First-principles data

amorphous InGaZnO$_{4}$ quenched at 3 K/ps, nearest metal to an H on metal at an O vacancy holding one H (charge -1; with two electrons trapped on metals) by LAK ΔSCF on r2SCAN geometries (remark: not checked against measurements; a learned potential made the glass; some sites may ionize in a larger cell; most sites are probably less stable than at charge +1) -> 1σ of the In 3d CLS (N = 6 sites with In as that atom) 0.32 eV
amorphous phase of In-Ga-Zn-O with 5:1:6 cation stoichiometry, nearest metal to an H on metal at an O vacancy holding one H (charge +1) by LAK ΔSCF on r2SCAN geometries (remark: not checked against measurements; a learned potential made the glass; some sites include a lasting rearrangement of the glass) -> 1σ of the In 3d CLS (N = 7 sites with In as that atom) 0.13 eV, 1σ of the Zn 2p CLS (N = 8 sites with Zn as that atom) 0.12 eV